Within harmonic transition-state theory on optB88-vdW//rev-vdW-DF2, SiH$_3$OC(CH$_3$)(CHC(CH$_3$)(O))* → acac* + SiH$_3$* on the Si-terminated NiSi$_2$(111) surface (acac: acetylacetonate) (remark: the same calculation in rev-vdW-DF2 missed its lab check on barriers; a lower, chelated state may have been missed) is found to have a 200 °C forward rate constant, log10(k/s⁻¹) of 3.7, a 300 °C forward rate constant, log10(k/s⁻¹) of 5.5 and a 400 °C forward rate constant, log10(k/s⁻¹) of 6.7.

A C atom (in C11H24HfN3; bonded to 3 H and N; one of 6 alike) of reacted HfCp(NMe2)3 (turned into C11H24HfN3 (with H from the slab, on O)) on hydroxyl-covered anatase TiO$_2$(001) with a terminal OH density of 4.7 × 10¹⁴ cm⁻² (coverage 0.78 × 10¹⁴ cm⁻²) was studied in PBEsol ΔSCF on r²SCAN+rVV10 geometries (remark: its lab check passed, but had no case like this; the real surface's full reconstruction is left out; other products may be lower), where its C 1s core ionization energy (relative to the vacuum level of the surface with no adsorbate, calibrated using one experimental peak) equals 290.57 eV.

the gas-phase ligand exchange MoO2F2 + SiH2Cl2 → MoH(O)2F + SiHCl2F was studied in PW6B95-D3(BJ)//ωB97X-D3(BJ) (remark: not checked against measurements), where its Δ$_r$H(298 K) equals -17.4 kJ mol⁻¹.

Within r²SCAN+rVV10//rev-vdW-DF2, the reaction 1/2 [CoCl2]2(g) + 3 Si2Cl6(g) → CoSi(s) + 5 SiCl4(g) (remark: this method missed its lab check, putting depositions too far uphill) is found to have an electronic reaction energy ΔE$_r$ of -3.26 eV, a reaction free energy at 200 °C with each gas at 1 bar of -3.82 eV, a reaction free energy at 300 °C with each gas at 1 bar of -3.91 eV and a reaction free energy at 400 °C with each gas at 1 bar of -4.00 eV.